DFT results

Q: What does PET-MAD-S 1.6 (machine-learned potential) give for Pb3SnHf2O9 (P4/mmm) (at 1.5 GPa)?
A: The average volume per atom is 13.8 Å3/atom.

Task: estimate the r2SCAN result for Ni2Co4Al3 (P-3m1) (on the lattice of Ti2Co4Al3).
Answer: average nearest-neighbor distance ⟨dNN⟩ 2.458 angstrom and ⟨dNN⟩ (Ni site, 14-fold coordination) 2.718 angstrom

Task: estimate the SCAN+rVV10 result for TaVSn2Se8 (P-1).
Answer: N(E) within ~0.4 eV of EF 0.339 states/eV per atom, spin polarization near the Fermi level 26.09 % and maximum site-projected spin moment 1.780 μ_B

Task: estimate the r2SCAN result for WIr2Ga (P4/mmm).
Answer: N(E) within ~0.2 eV of EF 0.323 states/eV per atom, Fermi-surface average of vF 7.191 10⁵ m/s, G_Hill 137.8 GPa, aggregate Young's modulus Y (VRH) 357.1 GPa, elastic tensor component C11 570.9 GPa and elastic tensor component C12 137.0 GPa

Task: estimate the PET-OMat-S (machine-learned potential) result for PdCo2Pt5Ni2 (P2/m) (+1% uniaxial strain along [100]).
Answer: strain energy 0.957 meV per atom and uniaxial normal stress (compression negative) 2.196 GPa

Q: What does LDA give for CuHf (Pm-3m) (remark: without LO-TO splitting)?
A: The highest-frequency Γ mode without LO–TO splitting is 150 1/cm.

Q: What does r2SCAN give for BaMnOsO6 (P312) (spins parallel)?
A: The maximum site-projected spin moment is 2.587 μ_B.

Q: What does PBEsol give for La2CoPt3Ge4 (P-4m2) (spins alternating (001) planes)?
A: The magnetic moment per atom is 0.00 μB per atom.